Task: estimate the r²SCAN50 result for C11H7N [P2_1] (ε_biax = +0.75% in the (001) plane).
Answer: theoretical band gap 5.70 eV

Q: What does HSE06 give for CoFe5 [Amm2]?
A: The net moment is 2.63 μB/atom.

Q: What does PBEsol give for Mg3Pb3Se5Te [P3m1] (constrained to the Mg3Cd3Se5Te lattice)?
A: The theoretical band gap is 0.75 eV.

Task: estimate the LAK result for WCrS6 [P4/nmm].
Answer: net moment 0.07 μB/atom

Task: estimate the PBEsol result for scheelite-type LuVO4 (+1% strain applied along the [110] axis).
Answer: onset of strong absorption (10 per μm) 3.068 eV, reflectance at 589 nm 19.48 %, refractive index at 589 nm 2.580, extinction coefficient at 589 nm 0.000, refractive index at 193 nm 2.165 and extinction coefficient at 193 nm 1.062

Q: What does r2SCAN give for MoPt3 [P6_3/mmc] (constrained to the MoNi3 lattice)?
A: The density of states within about 0.2 eV of the Fermi level is 0.585 states/eV per atom.

Q: What does HSEsol give for AgAuNiSn [P3m1] (under 10 GPa pressure)?
A: The density of states within about 0.2 eV of the Fermi level is 0.264 states/eV per atom.

Task: estimate the N12 result for C2H4N4 [P2_1/c].
Answer: mean electron mass 2.60 m_e

Task: estimate the HSE06 result for Y6FeAs2 [P-62m].
Answer: density of states within about 0.2 eV of the Fermi level 0.611 states/eV per atom, spin polarisation near the Fermi level -29.15 % and largest spin moment on one atom 2.836 μB

Task: estimate the SevenNet-l3i5 (machine-learned potential) result for Ni9AuSi2 [P4/mmm] (remark: without LO-TO splitting).
Answer: top optical phonon 295 cm-1

Task: estimate the PBEsol result for Mn3Al5 [Cmmm].
Answer: volume 13.4 Å³/atom

Task: estimate the MS-B86bl result for ErPdAs [F-43m] (constrained to the ErPdSb lattice).
Answer: density of states within about 0.2 eV of the Fermi level 2.621 states/eV per atom, mean Fermi velocity 0.445 10⁵ m/s, spin polarisation near the Fermi level -94.35 % and largest spin moment on one atom 2.745 μB

Task: estimate the PBEsol result for MgYAu2 [P4/mmm] (remark: without LO-TO splitting).
Answer: top optical phonon 238 cm-1

Q: What does EAM (force field) give for Fe4Ni5 [I4/m] (remark: doubtful)?
A: The volume is 11.5 Å³/atom.

Task: estimate the r2SCAN result for Ti2CuAl [Pmmm] (ε_biax = +3% in the (001) plane).
Answer: theoretical band gap 0.00 eV

Q: What does HSE03 give for ZrSe [P6_3/mmc]?
A: The density of states within about 0.2 eV of the Fermi level is 0.245 states/eV per atom and the mean Fermi velocity is 5.246 10⁵ m/s.

Q: What does PBEsol give for CrCu3 [I4/mmm] (remark: not the ground state)?
A: The energy of formation is 0.27 eV/atom.

Q: What does r²SCAN+D3(BJ) give for C2H6Zn [P21/c] (at 2 GPa)?
A: The volume is 8.1 Å³/atom.

Task: estimate the LDA result for HRhS2 [Pmn2_1] (ε_biax = +1.6% in the (010) plane).
Answer: energy relative to the unstrained cell 4.314 meV/atom and mean in-plane stress, positive in tension 3.045 GPa

Task: estimate the r²SCAN0 result for Na4UO5 [I4/m] (+2.25% strain applied along the [001] axis).
Answer: theoretical smallest direct gap 5.115 eV

Q: What does r2SCAN give for WAs2 [Cmc2_1] (-0.5% strain applied along the [001] axis)?
A: The lattice constant a is 3.306 Å, the lattice constant b is 11.74 Å, the lattice constant c is 5.280 Å, the density is 10.81 g/cm³, the mean distance to the nearest neighbour is 2.462 Å and the shortest distance from As to its first shell of neighbours is 2.397 Å.

Q: What does WC give for TiIr [P4/mmm] (-0.8% uniaxial strain along [001])?
A: The theoretical band gap is 0.00 eV.
Experimentally, unstrained TiIr (phase not stated) has a band gap of 0 eV (a metal, no gap).

Q: What does r2SCAN give for LiAlSnSe4 [I-4]?
A: The hole mass (harmonic mean over directions) is 0.519 m_e and the median energy of the optical transitions is 5.655 eV.

Task: estimate the PET-OMat-S+D3(BJ) (machine-learned potential) result for Ti2PtNiSi2 [R3m] (remark: without LO-TO splitting).
Answer: top optical phonon 351 cm-1

Q: What does r2SCAN give for zinc-blende CdS (remark: doubtful: it includes the strain energy of another functional's geometry)?
A: The energy relative to the P3m1 structure is 0.04 meV/atom.

Q: What does r2SCAN give for PdPtBi2O8 [P2/m] (remark: doubtful: it includes the strain energy of another functional's geometry)?
A: The energy of formation is -0.78 eV/atom.

Q: What does PBEsol give for Cd2HgZnS4 [Cm]?
A: The volume is 23.4 Å³/atom.

Q: What does TM give for BaAuAgGe2 [I-4m2]?
A: The volume is 22.0 Å³/atom.

Q: What does MGGAC give for Ti4CoCu3 [I4mm]?
A: The theoretical band gap is 0.00 eV.

Task: estimate the r2SCAN result for CaLi4As2 [R-3m].
Answer: energy of formation -1.01 eV/atom

Task: estimate the r²SCAN+rVV10 result for Pb2SeBr2 [R-3m] (-1.2% uniaxial strain along [1-100]).
Answer: lattice constant c 29.79 Å, density 6.670 g/cm³, mean distance to the nearest neighbour 3.042 Å, shortest distance from Se to its first shell of neighbours 3.075 Å, longest distance from Se to its first shell of neighbours 3.086 Å and mean transverse strain 0.407 %

Q: What does PET-MAD-S 1.6 (machine-learned potential) give for SnGe3STeSe2 [Amm2]?
A: The volume is 25.1 Å³/atom.